Calculated properties

An O atom (bonded to 2 In and 1 Zn at 1.89 to 2.09 Å) in amorphous indium zinc oxide with an atomic In:Zn ratio of 1:2 (undefected host, quenched structure no. 5) was studied in LAK on r2SCAN geometries (remark: such values missed their lab check; a learned potential made the glass), where its quadrupole coupling C_Q of ¹⁷O equals 4.28 MHz.
An O atom (bonded to 3 In at 2.05 to 2.18 Å) in non-crystalline In–Ga–Zn oxide with [In]:[Ga]:[Zn] = 3:1:1 (undefected host, quenched structure no. 8) was studied in LAK on r2SCAN geometries (remark: such values missed their lab check; a learned potential made the glass), where its quadrupole coupling C_Q of ¹⁷O equals 4.70 MHz.
Within HSE06 on r2SCAN geometries, an O atom (bonded to 3 In and 1 Zn; 3.80 Å from the defect) at interstitial H (charge -1; as H on metal; nearest metals In at 1.8 Å, Zn at 2.6 Å, In at 3.1 Å, Zn at 3.1 Å and Zn at 3.1 Å) in amorphous indium zinc oxide with an atomic In:Zn ratio of 1:1 (remark: such values missed their lab check; a learned potential made the glass; usually not the lowest form at this charge; the sign means little, as η is near 1) is found to have a quadrupole coupling C_Q of ¹⁷O of 1.63 MHz.
Within LAK on r2SCAN geometries, an O atom (bonded to 3 Ga; 3.08 Å from the defect) at an O vacancy (charge 0; the missing O was bonded to 1 In and 2 Ga; nearest metals In at 1.4 Å, Ga at 1.5 Å, Ga at 2.5 Å, In at 3.4 Å and Ga at 3.6 Å) in amorphous indium gallium oxide with an atomic In:Ga ratio of 1:5 (remark: such values missed their lab check; a learned potential made the glass) is found to have a quadrupole coupling C_Q of ¹⁷O of 5.65 MHz.
Within HSE06 on r2SCAN geometries, an O atom (bonded to 1 In, 1 Ga and 2 Zn; 3.13 Å from the defect) at an O vacancy (charge 0; the missing O was bonded to 2 In, 1 Ga and 1 Zn; nearest metals Zn at 1.7 Å, Ga at 2.0 Å, In at 2.4 Å, In at 2.6 Å and Ga at 3.2 Å) in non-crystalline In–Ga–Zn oxide with [In]:[Ga]:[Zn] = 4:1:1 (remark: such values missed their lab check; a learned potential made the glass) is found to have a quadrupole coupling C_Q of ¹⁷O of 2.59 MHz.
An O atom (bonded to 3 Ga at 1.89 to 1.92 Å) in non-crystalline In–Ga–Zn oxide with [In]:[Ga]:[Zn] = 1:2:1 (undefected host, quenched structure no. 5) was studied in LAK on r2SCAN geometries (remark: such values missed their lab check; a learned potential made the glass), where its quadrupole coupling C_Q of ¹⁷O equals 5.35 MHz.
Within HSE06 on r2SCAN geometries, an O atom (bonded to 2 Ga and 1 Zn; 3.00 Å from the defect) at interstitial H (charge -1; as H on metal; nearest metals Ga at 1.5 Å, Ga at 2.5 Å, Ga at 2.8 Å, Ga at 2.9 Å and Ga at 2.9 Å) in amorphous gallium zinc oxide with an atomic Ga:Zn ratio of 5:1 (remark: such values missed their lab check; a learned potential made the glass; usually not the lowest form at this charge; includes a lasting rearrangement of the glass; the sign means little, as η is near 1) is found to have a quadrupole coupling C_Q of ¹⁷O of 4.81 MHz.
Within HSE06 on r2SCAN geometries, an O atom (bonded to 4 In; 3.69 Å from the defect) at two interstitial H from a split H2 (charge 0; as one H on metal and a hydroxyl; the metals nearest to either H are In at 1.8 Å, Zn at 2.3 Å, In at 2.6 Å, In at 2.8 Å and In at 3.2 Å) in amorphous indium zinc oxide with an atomic In:Zn ratio of 5:1 (remark: such values missed their lab check; a learned potential made the glass) is found to have a quadrupole coupling C_Q of ¹⁷O of 2.90 MHz.
An O atom (bonded to 2 In and 1 Zn; to 3 In and 1 Zn without the defect; 1.53 Å from the defect) at interstitial H (charge +1; as a hydroxyl; nearest metals Ga at 2.3 Å, In at 2.7 Å, In at 2.7 Å, In at 2.9 Å and In at 2.9 Å) in non-crystalline In–Ga–Zn oxide with [In]:[Ga]:[Zn] = 3:1:2 was studied in LAK on r2SCAN geometries (remark: such values missed their lab check; a learned potential made the glass; includes a lasting rearrangement of the glass), where its quadrupole coupling C_Q of ¹⁷O equals 2.60 MHz.
Within DFT (r2SCAN), an O atom (bonded to 2 In and 1 Ga; 3.85 Å from the defect) at two interstitial H from a split H2 (charge 0; as one H on metal and a hydroxyl; the metals nearest to either H are In at 1.8 Å, Ga at 2.3 Å, In at 2.7 Å, In at 2.7 Å and In at 2.8 Å) in amorphous In-Ga oxide (In:Ga = 1:1) (remark: such values missed their lab check; a learned potential made the glass; the sign means little, as η is near 1) is found to have a quadrupole coupling C_Q of ¹⁷O of -5.62 MHz and a field-gradient asymmetry η of 0.98.
An O atom (bonded to 2 Ga and 1 Zn; 2.99 Å from the defect) at interstitial H (charge -1; as H on metal; nearest metals Zn at 1.7 Å, Zn at 1.8 Å, Ga at 3.1 Å, Zn at 3.1 Å and Ga at 3.2 Å) in amorphous In-Ga-Zn oxide (In:Ga:Zn = 3:2:1) was studied in LAK on r2SCAN geometries (remark: such values missed their lab check; a learned potential made the glass; usually not the lowest form at this charge), where its quadrupole coupling C_Q of ¹⁷O equals 5.72 MHz.
Within DFT (r2SCAN), an O atom (bonded to 2 In, 1 Ga and 1 Zn; 2.60 Å from the defect) at an O vacancy holding one H (charge -1; as H on metal; the missing O was bonded to 3 In and 1 Zn; nearest metals In at 1.6 Å, In at 2.0 Å, Zn at 2.1 Å, In at 2.7 Å and In at 3.4 Å) in non-crystalline In–Ga–Zn oxide with [In]:[Ga]:[Zn] = 5:1:3 (remark: such values missed their lab check; a learned potential made the glass; it may ionize in a larger cell; metals trap two of the electrons, and in HSE06 such forms are almost never as stable as charge +1) is found to have a quadrupole coupling C_Q of ¹⁷O of -2.24 MHz and a field-gradient asymmetry η of 0.52.
Within HSE06 on r2SCAN geometries, an O atom (bonded to 1 In and 2 Ga; 3.12 Å from the defect) at interstitial H (charge +1; as a hydroxyl; nearest metals Ga at 2.4 Å, Ga at 2.7 Å, Ga at 2.7 Å, Ga at 3.4 Å and In at 3.5 Å) in non-crystalline In–Ga–Zn oxide with [In]:[Ga]:[Zn] = 2:3:1 (remark: such values missed their lab check; a learned potential made the glass; the sign means little, as η is near 1) is found to have a quadrupole coupling C_Q of ¹⁷O of 3.70 MHz.
An O atom (neighbours Ga at 1.91 Å (which has 3 O), Ga at 1.98 Å (5 O), Zn at 2.03 Å (4 O), In at 2.29 Å (6 O); 2.97 Å from the defect) at an O vacancy (charge 0; the missing O was bonded to 1 In, 1 Ga and 1 Zn; nearest metals Ga at 1.6 Å, In at 1.6 Å, Zn at 2.0 Å, In at 3.3 Å and Zn at 3.4 Å) in non-crystalline In–Ga–Zn oxide with [In]:[Ga]:[Zn] = 2:1:2 was studied in DFT (r2SCAN) (remark: such values missed their lab check; a learned potential made the glass), where its quadrupole coupling C_Q of ¹⁷O equals -1.84 MHz and its field-gradient asymmetry η equals 0.73.
Within HSE06 on r2SCAN geometries, an O atom (bonded to 4 In; 3.74 Å from the defect) at interstitial H (charge -1; as a hydroxyl; nearest metals In at 2.5 Å, In at 2.6 Å, In at 2.7 Å, Ga at 2.8 Å and Ga at 3.1 Å) in amorphous indium gallium oxide with an atomic In:Ga ratio of 2:1 (remark: such values missed their lab check; a learned potential made the glass; metals trap two of the electrons, and in HSE06 such forms are almost never as stable as charge +1; includes a lasting rearrangement of the glass) is found to have a quadrupole coupling C_Q of ¹⁷O of 1.64 MHz.
An O atom (bonded to 1 In, 1 Ga and 2 Zn; 2.64 Å from the defect) at an O vacancy with two H 3.6 and 3.9 Å away (charge +2; as one H on metal and a hydroxyl; the missing O was bonded to 1 In and 3 Zn; the metals nearest to the vacant site are Zn at 1.7 Å, Zn at 2.2 Å, Zn at 2.2 Å, In at 2.5 Å and Zn at 3.0 Å) in non-crystalline In–Ga–Zn oxide with [In]:[Ga]:[Zn] = 2:1:3 was studied in LAK on r2SCAN geometries (remark: such values missed their lab check; a learned potential made the glass), where its quadrupole coupling C_Q of ¹⁷O equals 3.14 MHz.